| Crystal | Space group | System | Method | Remark | Result |
|---|---|---|---|---|---|
| LaBiFe2O6 | R32 | - | MACE-MPA-0 (machine-learned potential) | doubtful: the cell and its end members may not have kept one structure | energy of mixing from LaFeO3 and BiFeO3 in the R-3c structure 16.50 meV/atom |
| MnFe2Ga | Immm | (010) surface, 6.0 Å film | HISS | - | density of states within about 0.2 eV of the Fermi level 0.281 states/eV per atom; spin polarisation near the Fermi level -0.50 %; largest spin moment on one atom 4.191 μB |
| BaSrBiF2 | I4mm | (100) facet, 8.2 Å film | DFT (PBEsol) | - | work function 2.75 eV |
| Ti2MoMn3 | P4/mmm | (110) facet, 8.3 Å film | WC | - | net moment 0.38 μB per atom |
| Co2Ag2CuRu | C2/m | - | MACE-MPA-0 (machine-learned potential) | - | energy of formation 0.42 eV per atom |
| FeNi4Al | C2/m | - | DFT (PBEsol) | - | net moment 0.57 μB per atom |
| α-Li2IrO3 | - | Rh at the Ir position (Rh_Ir), 1 in 6 | r2SCAN meta-GGA | - | lattice constant a 5.253 Å; lattice constant b 8.414 Å; lattice constant c 5.159 Å; mean distance from the doped site to its 6 nearest neighbours 2.028 Å; change in volume per atom -0.308 % |
| Ta2Te8ICl | P1 | - | HSE06+D3(BJ) | doubtful: it includes the strain energy of another functional's geometry | energy of mixing from TaTe4I and TaTe4Cl in the P-1 structure 7.229 meV/atom |